DFT results

Task: estimate the PET-OMat-S (machine-learned potential) result for Fe₂Co₂BC in No. 6.
Answer: E_form 0.0 eV/atom

Q: What does DFT (LDA) give for Li₄AgInSn₂ in No. 166 (remark: doubtful: it includes the strain energy of another functional's geometry)?
A: The E_form is -0.4 eV/atom.

Task: estimate the TPSS result for SrFe₂TiO₆ in No. 146 (remark: doubtful: it includes the strain energy of another functional's geometry).
Answer: E_form -2.2 eV/atom

Task: estimate the DFT-PBE result for ZrGe₂SiTe₈ in No. 12 (remark: doubtful: it includes the strain energy of another functional's geometry).
Answer: E_form -0.1 eV/atom

Q: What does DFT (LDA) give for TiTaN₂ in No. 166 (remark: doubtful: it includes the strain energy of another functional's geometry)?
A: The E_form is -1.8 eV/atom.

Q: What does WC give for ordered MgGe₀.₅Si₀.₅O₃ in No. 9 (remark: doubtful: it includes the strain energy of another functional's geometry)?
A: The E_form is -2.5 eV/atom.

Q: What does PBEsol+D3(BJ) give for GaB₃As₃Sb in No. 25 (remark: doubtful: it includes the strain energy of another functional's geometry)?
A: The E_form is 0.1 eV/atom.

Q: What does DFT-PBEsol give for ordered Mg₀.₅Cd₀.₂₅Zn₀.₂₅Te in No. 156 (P3m1 ordering, 10% unlike pairs)?
A: The E_form is -0.6 eV/atom.

Task: estimate the rSCAN result for YScO₃ in No. 156 (remark: doubtful: it includes the strain energy of another functional's geometry).
Answer: E_form -3.8 eV/atom

Task: estimate the MACE-MPA-0 (machine-learned potential) result for Cs2LiGaI6 in P4/mmm.
Answer: E_form -1.1 eV/atom

Q: What does DFT-PBE give for Fe4Co3Pt in Cmmm?
A: The E_form is -0.1 eV/atom.

Q: What does DFT-PBE give for CuNiMn₄O₈ in No. 216 (remark: doubtful: it includes the strain energy of another functional's geometry)?
A: The E_form is -1.5 eV/atom.

Task: estimate the PET-OMat-S (machine-learned potential) result for BVCSn in No. 156.
Answer: E_form 0.2 eV/atom

Q: What does DFT-PBEsol give for GaScAl₂O₆ in No. 51 (Pmma ordering, 67% unlike pairs)?
A: The E_form is -2.8 eV/atom.

Task: estimate the DFT-PBE result for K₂HgSiSe₄ in No. 82.
Answer: E_form -0.8 eV/atom

Q: What does DFT (r2SCAN) give for Mn3SnC in Pm-3m (remark: doubtful)?
A: The E_form is -0.1 eV/atom.